First-principles data

1. [Cr(H2O)6]³⁺(aq) + NH3(aq) ⇌ [Cr(NH3)(H2O)5]³⁺(aq) + H2O: PBE0-D3(BJ)/SMD//B3LYP-D4 with 12 explicit outer waters (remark: the same calculation in ωB97M-V/SMD missed its lab check; the method's mean absolute error on like measurements is 2.2 log units) decadic logarithm of the complexation constant at 25 °C 6.4